Computed values

Si(100)-(2×1) with the dangling bond of every dimer atom saturated by one H, surface Si atom (bonded to 3 Si, and to Zr of the adsorbate; 0.2 Å above the adsorbate-free surface's top heavy atom) beside the adsorbed product of the step Si-H* + ZrCp(NMe2)3 → Si-Zr(C5H5)(NMe2)2* + HNMe2, coverage = 0.85/nm2; PBEsol ΔSCF on r2SCAN+rVV10 geometries (remark: its lab check passed, but had no case like this; the product may have lower forms); core-level Si 2p3/2 binding energy (from the vacuum level of the adsorbate-free surface, calibrated to one measured line): 103.70 eV; core-level Si 2p3/2 binding-energy shift (relative to the substrate's own line): -0.29 eV